Computed values

| Crystal | Symmetry | Case | Theory | Remark | Result |
|---|---|---|---|---|---|
| PtAgBi$_6$ | R$\bar{3}$ | - | PET-MAD-S 1.6 (machine-learned potential) | doubtful: it relaxed to a cell whose proportions differ from the given one's by over 8% | lowest optical phonon at the zone centre (negative if imaginary) 32.57 cm⁻¹ |
| Ta$_3$TiVC$_5$ | R3m | - | r²SCAN | - | density of states within about 0.4 eV of the Fermi level 0.343 states/eV per atom |
| rutile molybdenum dioxide(110) slab | P4$_2$/mnm | 13.1 Å film | PBEsol | - | magnetic moment 0.42 μB/atom |
| Pd4Cu5 | Immm | neutral Cu-on-Pd antisite, 27-atom cell, Cu-rich | rev-vdW-DF2 | doubtful: it includes the strain energy of another functional's geometry | formation energy -0.27 eV |
| Hf$_2$CoNi$_3$Si$_4$ | P$\bar{4}$m2 | Ni$_\text{Hf}^{0}$ defect, 40-atom cell | PBEsol | - | density of states within about 0.4 eV of the Fermi level 0.616 states/eV per atom; net spin moment of the cell 0.000 μB; largest spin moment on one atom 0.000 μB |
| ZrAuInSn | Pmmm | V$_\text{Au}^{0}$ defect, 32-atom cell | HISS | - | density of states within about 0.4 eV of the Fermi level 0.327 states/eV per atom |
| K$_4$ZnSb$_2$ | R$\bar{3}$m | Cu$_\text{Zn}$ defect, 1 in 4 | HSE06 | doubtful: differences from other cells or methods may come from unequal k-meshes, smearings or other settings | theoretical widest gap near the Fermi level 0.850 eV |
| Sc4NS | C2/m | B substituting for N, 1 in 6 | LDA | doubtful: it includes the strain energy of another functional's geometry | substitution energy 4.02 eV |
| Ca$_2$ZnSn | P4/mmm | Ca$_\text{i}^{0}$ defect, 32-atom cell | rev-vdW-DF2 | doubtful | density of states within about 0.4 eV of the Fermi level 0.494 states/eV per atom |
| ScMoB$_2$(010) slab | Amm2 | 4.9 Å film | r²SCAN | - | surface energy 3.25 J/m2 |
| Mg3RhCu2 | P4/mmm | (110) surface, 4.4 Å film | r²SCAN+SOC | - | density of states within about 0.2 eV of the Fermi level 0.535 states/eV per atom |
| Hf3VS4Se4 | Pm | - | TM | - | magnetic moment 0.09 μB/atom |
| Mg$_2$AlGaTe$_2$Se$_3$ | C2/m | - | rev-vdW-DF2 | - | energy of mixing from Mg2Ga2Te2Se3 and Mg2Al2Te2Se3 in the P-3m1 structure -0.868 meV/atom |
| CaRhZn | Pnma | (010) surface, 13.1 Å film | vdW-DF3-opt1 | doubtful: it includes the strain energy of another functional's geometry | surface energy 1.17 J/m2 |
| BeCdHgTe$_3$ | Cm | V$_\text{Hg}^{0}$ defect, 36-atom cell, from the pure elements | r²SCAN | doubtful | formation energy 1.77 eV |
| LaCoIn$_5$ | P4/mmm | La$_\text{In}^{0}$ defect (12-fold site), 28-atom cell | AM05 | - | density of states within about 0.4 eV of the Fermi level 0.621 states/eV per atom |
| Sc$_3$SnN$_2$ | P6$_3$/mmc | Sn$_\text{i}^{0}$ defect, 36-atom cell | r²SCAN | - | density of states within about 0.4 eV of the Fermi level 0.265 states/eV per atom |
| PtAu3 | R-3m | (11-20) surface, 7.1 Å film | EAM (force field) | - | surface energy 0.74 J/m2 |
| Co3CuS8 | R-3 | Te substituting for S (next to 3 Co and 1 S), 1 in 16 | HSE06 | - | substitution energy 0.66 eV |
| LaYSc$_2$O$_6$ | Pmn2$_1$ | V$_\text{O}^{0}$ defect (site 4 of 4), 40-atom cell, from the pure elements | r²SCAN | - | formation energy 6.99 eV |
| HfAg$_3$S$_4$ | P$\bar{4}$3m | vanadium substituting for Hf, 1 in 4 | MACE-MPA-0 (machine-learned potential) | - | substitution energy 0.81 eV |
| CdZn$_7$S$_6$Se$_2$ | P1 | V$_\text{Zn}^{0}$ defect (site 5 of 7), 32-atom cell | r²SCAN | - | theoretical widest gap near the Fermi level 1.758 eV; theoretical gap between filled and empty levels 0.000 eV |
| Ba2SeTe | P4/mmm | neutral Te vacancy, 32-atom cell, from the pure elements | r²SCAN+rVV10 | - | formation energy 4.53 eV |
| WMoGe$_2$Si$_2$(010) slab | Amm2 | 4.6 Å film | r²SCAN+SOC | doubtful | density of states within about 0.2 eV of the Fermi level 0.570 states/eV per atom |